DFT results

With r2SCAN on r2SCAN+rVV10 geometries, we obtain for a freestanding (-111)-oriented monoclinic HfO2 (P21/c) thin film with a thickness of 5 cation layers (H2O coverage of 2 per 44 Å² on each side) (remark: not checked against measurements; sensitive to the arrangement of H) an absolute electrostatic potential energy difference between the vacuum regions on either side of the slab of 0.00 eV.